DFT results

crystal  space group  system  functional  remark  result  experimental value
ordered Hf0.5Zr0.5Si  -  (100) film, slab thickness of about 11 Å, indexed in the ordered cell, Zr atoms nearest the surface replaced with Sc  GGA-PBEsol  -  DOS near EF (about ±0.2 eV) 0.468 states/eV per atom  -
ordered Pd2Ge0.5Si0.5  P-6, #174  Ge-site Zn (site 3 of 3), site fraction 1/6  GGA-PBEsol  doubtful: it includes the strain energy of another functional's geometry  substitution energy 0.33 eV  -
ordered Ge0.5Si2.5N4  Pm, #6  neutral H at an interstitial site, 28-atom host supercell  DFT-LDA  doubtful: the moment doesn't fit the electron count, so bands are partly filled on this k-mesh  calculated largest eigenvalue gap in the neighborhood of the Fermi level 2.905 eV; calculated E_LUMO − E_HOMO 0.000 eV  -
alpha-NiS  -  (11-20) face, thickness t = 3.4 Å  r²SCAN  -  work function φ 5.05 eV  -
GaAl2P3  P3m1, #156  (11-20) face, thickness t = 7.7 Å  GGA-PBE  doubtful: it includes the strain energy of another functional's geometry  γ_surf 0.83 J/m^2  -
Zr2CN  R-3m, #166  (11-20) face, thickness t = 9.8 Å  optB88-vdW  -  work function φ 3.41 eV  -
SrAuSi3  I4mm, #107  Au-site Cd, at a (001) biaxial strain of +0.75% (ordered structure's axes), site fraction 1/9  WC  -  DOS near EF (about ±0.4 eV) 0.250 states/eV per atom  -
3R-MoSSe  R3m, #160  sheet, layer number N = 1  r²SCAN  doubtful  electron affinity 4.46 eV  -
wurtzite BN  -  (11-20) face, thickness t = 7.6 Å  GGA-PBEsol  -  electron affinity 2.76 eV  BN (cubic, F-43m): electron affinity -0.3 eV
CsCl  -  (110) film, about 14 Å thick, with Br for the outermost Cl  DFT-LDA  -  electron affinity 0.78 eV  -
FeCoNi  Imm2, #44  (010) face, thickness t = 5.3 Å  GGA-PBEsol  -  total magnetic moment per atom 1.73 μB per atom  -
rock-salt HfC  Fm-3m, #225  (001) face, thickness t = 6.9 Å  vdW-DF2  -  DOS near EF (about ±0.2 eV) 0.168 states/eV per atom  -
Sc6Al3InN10  Amm2, #38  -  PET-OMat-S (machine-learned potential)  -  mean atomic volume 10.9 Å³/atom  -
InGaPSb  P3m1, #156  -  PBE+D3(BJ)  -  DOS near EF (about ±0.2 eV) 0.156 states/eV per atom; ⟨vF⟩ 3.461 10⁵ m/s  -
Sc2AlGaO6  Cm, #8  -  SevenNet-l3i5 (machine-learned potential)  -  S-wave velocity of the polycrystalline material 3.890 km s⁻¹; Debye characteristic temperature from elastic data 577.9 K  -
alpha-cristobalite SiO2  P41212  neutral O interstitial, 24-atom cell, Si-rich  GGA-PBE  doubtful: it includes the strain energy of another functional's geometry  formation energy E_f 6.18 eV  -
SnGeSi  P3m1  (11-20) surface, 8.3 Å film, hydrogen-capped  r²SCAN  -  electron affinity 3.40 eV  -
Ba3ZrRu2O9  P63/mmc, #194  neutral Ru vacancy defect, 30-atom host supercell  GGA-PBEsol  -  mean radial shift ⟨Δr⟩ of the defect's first neighbours (negative if inward) 0.097 angstrom; largest displacement magnitude among host-lattice atoms 0.533 angstrom  -
body-centered tetragonal C  -  (101) face, H-terminated 8.6 Å slab  DFT-LDA  -  slab thickness between the outermost non-H nuclei 7.202 angstrom; shortest distance between non-H atoms 1.497 angstrom  -
Zn3S2Se  Cm, #8  neutral Zn vacancy defect (site 5 of 6), 36-atom host supercell  r²SCAN  doubtful: the moment doesn't fit the electron count, so bands are partly filled on this k-mesh  calculated largest eigenvalue gap in the neighborhood of the Fermi level 2.058 eV; calculated E_LUMO − E_HOMO 0.000 eV  -
ordered In0.8Ga0.2Sb  R3m, #160  (11-20) face, thickness t = 9.1 Å  GGA-PBEsol  -  ⟨dNN⟩ 2.762 angstrom; distance between the top and bottom atomic planes of the slab 7.605 angstrom; shortest nearest-neighbor distance 2.631 angstrom  -
AlAs  -  (10-10) film, t ≈ 14 Å, outermost As atoms replaced with Sb  r2SCAN+rVV10  -  electron affinity 3.77 eV  -
TiPBr  P3m1, #156  neutral Ti vacancy defect, 27-atom cell, μi = μi(pure element)  PET-OMat-S (machine-learned potential)  doubtful: it includes the strain energy of another functional's geometry  formation energy E_f 3.43 eV  -
SiC  P3m1, #156  C-site P (site 2 of 5), site fraction 1/20  GGA-PBEsol  -  unit cell dimension a 3.109 angstrom; c-axis lattice parameter 12.72 angstrom; average bond length at the dopant site (4 nearest neighbors) 2.158 angstrom; ΔV/V (per-atom volumes) 2.873 %  -
HfTiVN3  P3m1, #156  (11-20) face, thickness t = 4.6 Å  PET-OMat-S (machine-learned potential)  -  γ_surf 2.46 J/m^2  -
TaNb3V2C6  C2/m, #12  (100) face, thickness t = 13.8 Å  GGA-PBEsol  -  γ_surf 3.28 J/m^2  -
SnGeSi4O12  C2, #5  -  GGA-PBEsol  -  CBM effective mass 0.62 m0  -
ordered Mg0.2Zn0.8S  -  (11-20) film, film thickness ~8 Å, plane indexed on the ordered lattice  HSE06@PBE  -  calculated band gap 3.74 eV  -
rock-salt PbSe  -  (001) face, thickness t = 15.3 Å  GGA-PBEsol  -  γ_surf 0.26 J/m^2  -
ecandrewsite (ZnTiO3)  -  -  GGA-PBE  -  calculated band gap 3.08 eV  band gap 3.06 eV
HfNCl  R-3m, #166  sheet, 2-layer slab  r2SCAN+rVV10  -  ionization potential (IP) 6.85 eV  -
ScGa2AlN4  P-42m, #111  Ga-site Pb, site fraction 1/8  PET-OMat-S+D3(BJ) (machine-learned potential)  -  substitution energy 3.15 eV  -